DFT results

LiRu2Ga3 (space group Cmmm, no. 65)
functional: DFT (r2SCAN)
imaginary part of the interband dielectric function at 0.5 eV: 41
imaginary part of the interband dielectric function at 0.75 eV: 15
imaginary part of the interband dielectric function at 1 eV: 11
imaginary part of the interband dielectric function at 1.25 eV: 12
imaginary part of the interband dielectric function at 1.5 eV: 13
imaginary part of the interband dielectric function at 2 eV: 17

BaRhGe (space group P4/nmm)
functional: r2SCAN+rVV10
imaginary part of the interband dielectric function at 3 eV: 12
imaginary part of the interband dielectric function at 5 eV: 4.2

ScPd2Si (space group Pnma, no. 62)
functional: DFT (r2SCAN)
imaginary part of the interband dielectric function at 3 eV: 14
imaginary part of the interband dielectric function at 5 eV: 6.9

SrSn8 (space group I4/mmm, no. 139)
functional: DFT (r2SCAN)
imaginary part of the interband dielectric function at 3 eV: 12
imaginary part of the interband dielectric function at 5 eV: 2.6

Ni4CuGe (space group C2/m, no. 12)
functional: DFT (r2SCAN)
imaginary part of the interband dielectric function at 0.5 eV: 83
imaginary part of the interband dielectric function at 0.75 eV: 53
imaginary part of the interband dielectric function at 1 eV: 41
imaginary part of the interband dielectric function at 1.25 eV: 28
imaginary part of the interband dielectric function at 1.5 eV: 21
imaginary part of the interband dielectric function at 2 eV: 15

Ca2Pt2Ag (space group Immm, no. 71)
functional: DFT (r2SCAN)
imaginary part of the interband dielectric function at 3 eV: 9.3
imaginary part of the interband dielectric function at 5 eV: 6.1

Ba3Pt2Ga4 (space group C2/m, no. 12)
functional: DFT (r2SCAN)
imaginary part of the interband dielectric function at 0.5 eV: 63
imaginary part of the interband dielectric function at 0.75 eV: 38
imaginary part of the interband dielectric function at 1 eV: 29
imaginary part of the interband dielectric function at 1.25 eV: 25
imaginary part of the interband dielectric function at 1.5 eV: 18
imaginary part of the interband dielectric function at 2 eV: 13

Cu4TeSeS2 (space group I-4, no. 82)
functional: DFT (r2SCAN)
imaginary part of the interband dielectric function at 3 eV: 2.4
imaginary part of the interband dielectric function at 5 eV: 2.6